Crystal & Case & Method & Remark & Standard deviation over atoms of the initial-state O 1s shift [eV] & Lowest initial-state O 1s binding-energy shift (relative to their mean) [eV] & Highest initial-state O 1s binding-energy shift (relative to their mean) [eV] \\
\hline
a-In–Ga–Zn–O with cation ratio In:Ga:Zn = 2:1:3 & 90 O atoms, pristine, quenched model 5 & DFT (r2SCAN) & not checked against measurements; a learned potential made the glass & 0.32 & -0.75 & 0.69 \\
amorphous gallium-zinc oxide (1:1 Ga:Zn) & 90 O atoms, pristine, quenched model 8 & DFT (r2SCAN) & not checked against measurements; a learned potential made the glass & 0.41 & -1.04 & 1.09 \\